## GaN(0001) with 0.75 ML OH and 0.25 ML H2O on the top-layer Ga atoms, band of the bend of OH bonded to Ga (mixed with the wag of OH2 bonded to Ga; the higher in wavenumber of 2 such; 7 modes per cell), simulation cell of 1.0 nm²
rev-vdW-DF2 results
remark: not checked against measurements; the slab has an unscreened polarization field
per-cell infrared absorption intensity for light polarized normal to the surface: 68 km/mol

## dissociative ionization of gas-phase GeHCl by electron impact to give GeH⁺ + Cl + 2e⁻
ωB97M-V//ωB97X-D3(BJ) results
remark: not checked against measurements
thermochemical onset at 0 K: 11.71 eV

## AlCu (C2/m), (110) surface plane, outer planes as cut: Al/Al/Cu/Al at depths of 0.0/0.5/0.9/1.3 Å, axes: 12.1 × 4.1 × 6.9 Å
optB88-vdW//rev-vdW-DF2 results
remark: not checked against measurements
work function: 4.58 eV

## Si0.5Ge0.5(100)-(2×1) slab whose dimer atoms each carry one H, reaction Si-H* + BCl3 → Si-BCl2* + HCl (ligand exchange on a hydrogen-ended surface), surface supercell of 1.22 nm²
transition-state theory on ωB97M-V//r²SCAN+rVV10 results
remark: not checked against measurements; one random arrangement of the alloy
log10 k (s⁻¹) for barrier crossing from the adsorbed state, 300 °C: -2.5
log10 k (s⁻¹) for barrier crossing from the adsorbed state, 400 °C: -0.3

## the aqueous equilibrium [Mo(OH)4(H2O)2] + Cl⁻ + H⁺ ⇌ [MoCl(OH)3(H2O)2] + H2O
ωB97M-V/SMD//B3LYP-D4 with 12 explicit outer waters results
remark: not checked against measurements, and ωB97M-V/SMD's mean absolute error on binding constants is 1.8 log units
log K_eq at 25 °C: 3.8
standard reaction free energy ΔG° at 25 °C: -21.4 kJ mol⁻¹

## clean surface of InGaZnO4 in the amorphous phase, Si atom (in H2ISi; bonded to 2 H and I, and to O of the surface) of reacted SiH2I2 (split into H2ISi (on O) and I (on Zn)), coverage 0.86 × 10¹⁴ cm⁻²
r²SCAN ΔSCF on r²SCAN+rVV10 geometries results
remark: its lab check passed, but had no case like this; one small patch, and a learned potential made the glass; other products may be lower
binding energy E_b of the silicon 2p3/2 level with respect to the vacuum level of the surface without adsorbates (calibrated to one measured line): 107.34 eV

## cyclo[CH2CH2CH2CH2CHCH]* on Mo(111)
rev-vdW-DF2 results
shortest interfacial C–Mo bond, adsorbate C to surface Mo: 2.29 Å
shortest interfacial H–Mo bond, adsorbate H to surface Mo: 2.10 Å
C–H bond length in the adsorbate: 1.14 Å
maximum C–C bond distance in the adsorbate: 1.55 Å

## tetragonal (P42/nmc) Hf0.5Zr0.5O2:Ga with Ga at a cation-site fraction of 12.5% and compensating V_O at an O-site fraction of 3.12%, polar-phase (111) in-plane lattice, ε_∥ = +2%, this phase in its lowest-energy epitaxial orientation, single quasirandom Hf14Zr14Ga4O62 supercell
DFT-PBEsol results
remark: not checked against measurements; the tetragonal cell is distorted, and is tetragonal only on average
average high-frequency dielectric constant ε_∞: 5.14

## amorphous oxide of In and Ga in the atomic ratio 1:5, O atom (bonded to 3 Ga at 1.85 to 2.02 Å), no defects, quench #2
r²SCAN with semicore states results
remark: such values missed their lab check; a learned potential made the glass
C_Q (e²qQ/h) of ¹⁷O: 5.67 MHz

## pristine Cu(111), ordered monolayer of the phosphonic acid C18H39O3P (R-PO(OH)2 → RPO3* + H2, R = octadecyl)
rev-vdW-DF2 results
remark: not checked against measurements; a small difference, which magnifies errors; at one density or more, includes a rearrangement of the surface
ΔE per added molecule (4.55 → 5.21 molecules/nm², ΔE < 0 favorable): 0.0 eV

## amorphous Si3N4 with 4.3 NH2 and 4.3 NH per nm², F atom (in C4F5; bonded to C; F-C 1.31 Å; one of 2 alike) of reacted hexafluorobutadiene (split into C4F5 (on N) and F (on Si)), coverage 0.86 per nm²
r²SCAN ΔSCF on r²SCAN+rVV10 geometries results
remark: not checked against measurements; one small patch, and a learned potential made the glass; the surface is metastable, as it has a lower form; other products may be lower
F 1s core-electron binding energy shift (ΔCEBE) from F attached to C by a bond of 1.31 Å in gaseous C4F6: -2.28 eV
initial-state part of the F 1s shift (relative to F bonded to C in gaseous C4F6, 1.31 Å from its heavy neighbour): -1.27 eV
final-state (screening) part of the F 1s shift (relative to F bonded to C in gaseous C4F6, 1.31 Å from its heavy neighbour): -1.01 eV

## amorphous indium gallium zinc oxide with an atomic ratio of In:Ga:Zn = 2:1:3, Zn atom (bonded to 4 O at 1.97 to 2.02 Å), no defects, quench #1
DFT (r2SCAN) results
remark: such values missed their lab check; a learned potential made the glass
nuclear quadrupole coupling constant C_Q of ⁶⁷Zn: 21.1 MHz
asymmetry parameter of the nuclear quadrupole interaction: 0.67

## rutile TiO2 with 4 F for O and 1 Ti vacancy in 16 formula units, lowest arrangement found, stress-free, space group P1, the ideal rutile cell's axes a ≤ b
PBEsol on r²SCAN+rVV10 geometries results
remark: not checked against measurements
mean Born effective charge Z*_aa of F: -1.73 e
mean fluorine dynamical effective charge along the b axis: -1.69 e
average c-axis Born charge of fluorine: -1.72 e

## V_O in a-In-Ga-O (In:Ga = 1:1), sample #6, 180 atoms
DFT (r2SCAN) results
remark: a learned potential made the glass; not checked against measurements
mean ΔE over all O sites (local relaxation only, reference: most stable form found), charge +2: 1.67 eV
energy standard deviation over every O site, q = +2, local relaxation only: 0.72 eV

## gaseous AlBrI, name: bromoiodoaluminium
ωB97X-D3(BJ) results
harmonic frequency 1 of 3 (lowest to highest): 84 1/cm
harmonic frequency 2 of 3 (lowest to highest): 327 1/cm
harmonic frequency 3 of 3 (lowest to highest): 456 1/cm

## cyclo[C(C(CH3)2)CHCHC(CH2)CHCH]_ad → cyclo[C(C(CH2)(CH3))CHCHC(CH2)CHCH]_ad + H_ad on the (0001) surface of Ru
harmonic transition-state theory on r²SCAN+rVV10//rev-vdW-DF2 results
remark: the same calculation in rev-vdW-DF2 missed its lab check on barriers
lg(k_fwd/s⁻¹) at 200 °C: 9.1
lg(k_fwd/s⁻¹) at 300 °C: 9.8
lg(k_fwd/s⁻¹) at 400 °C: 10.3
log10 of the reverse rate constant in s⁻¹ at 300 °C, per site at unit coverages: 3.7
reactive sticking coefficient at 300 °C (log10): 0.0

## gas-phase DEA reaction e⁻ + RuO → Ru + O⁻
B2GP-PLYP-D3(BJ)//ωB97X-D3(BJ) results
remark: not checked against measurements; an atom's spin-orbit lowering may be too small
thermochemical onset at 0 K: 3.58 eV

## reaction Pt(CH3)2(cod)(g) + SiH4(g) → PtSi(s) + 2 CH2CHCCH(g) + 4 H2(g) + 2 CH3(g), cod: 1,5-cyclooctadiene
r²SCAN+rVV10//rev-vdW-DF2 results
remark: this method missed its lab check, putting depositions too far uphill
electronic energy of reaction: 7.37 eV
ΔG at 200 °C with each gas at 1 bar: 1.93 eV
ΔG at 300 °C with each gas at 1 bar: 0.98 eV
ΔG at 400 °C with each gas at 1 bar: 0.03 eV

## gas-phase dissociation BCl2(OtBu) → BCl(OtBu) + Cl
r²SCAN-D4//ωB97X-D3(BJ) results
remark: not checked against measurements
bond dissociation energy (BDE) at 0 K: 4.92 eV

## thermal Ir ALD process (precursor: Ir(C2H4)2(C5H5), reactant: CH3OH, substrate: Ir(211)), doses: 10 Pa for 2 s then 100 Pa for 10 s, with 5 s purges
a mean-field microkinetic model on r²SCAN+rVV10//rev-vdW-DF2 (worse than guessing on published processes) results
remark: this model missed its lab check; every site acts as a step edge in the model; the precursor already loosens a ligand as it lands; the model has no sink for the precursor's carbon, so any that stays limits growth; no growth of Ir, with solid C favoured; that may be false, as this functional puts deposition too far uphill
net Ir gain per ALD cycle at a substrate temperature of 100 °C: 0.00 atoms/nm²
net Ir gain per ALD cycle at a substrate temperature of 200 °C: 0.00 atoms/nm²
net Ir gain per ALD cycle at a substrate temperature of 300 °C: 0.00 atoms/nm²
net Ir gain per ALD cycle at a substrate temperature of 400 °C: 0.00 atoms/nm²

## Co/Si-terminated CoSi2(110) with adsorbed Si2Cl6
detailed balance with unit sticking on optB88-vdW//rev-vdW-DF2 results
remark: the same calculation in rev-vdW-DF2 missed its lab check on binding energies
log10 k_des (s⁻¹) at 200 °C: 9.7
log10 k_des (s⁻¹) at 300 °C: 10.9
log10 k_des (s⁻¹) at 400 °C: 11.7

## MgZn2-type CdCu2, orientation-averaged, single crystal, diffuse surface scattering (p = 0)
r²SCAN with spin–orbit coupling + a Boltzmann size-effect model results
remark: not checked against measurements; its bulk resistivity comes from a calculation that missed its lab check
295 K resistivity of a 5 nm-thick film: 16.2 uOhm cm
295 K resistivity of a 10 nm-thick film: 11.9 uOhm cm
295 K resistivity of a 20 nm-thick film: 9.44 uOhm cm
295 K resistivity of a 50 nm-thick film: 7.94 uOhm cm

## zincite (OZn), defect pair of a copper-for-zinc substitution and hydrogen at an interstitial site, charge +1, spin 1/2, about Cs symmetry, nucleus: Cu with 3 O at 1.84 to 1.90 Å and 1 H at 1.99 Å, part of the defect and with the most spin
DD-PBE0 on HSE06 geometries results
atomic spin population (Voronoi partitioning): 0.701 electrons

## h-BN, magnesium at an interstitial site
DD-RSH-CAM results
remark: this charge state isn't settled
shortest Mg–N separation, defect charge -1: 2.06 Å
shortest Mg–N separation, defect charge -2: 2.10 Å